Computed values

According to r2SCAN+D4, InGa3Al3As7 in R3m (-2.25% biaxial strain in the (0001) plane) has a volume of 23 Å³ per atom.
According to rev-vdW-DF2, NbSSe₅Sn₂ in No. 156 (under 1.5 GPa) has a volume of 23 Å³ per atom.